crystal, system, functional, remark, formation energy from the neutral site as built (charge 0) [eV], formation energy from the neutral site as built (charge -1) [eV], formation energy from the neutral site as built (charge -2) [eV]
a regular Si atom (as a self-trapping site) near the interface of amorphous HfO2 on amorphous SiO2, "2.2 Å into the amorphous SiO2 from interface 1, at a site bonded to 4 O, Fermi level at the VBM of amorphous HfO2", HISS, one site in one model; not checked against measurements, 0.00, 6.53, 12.67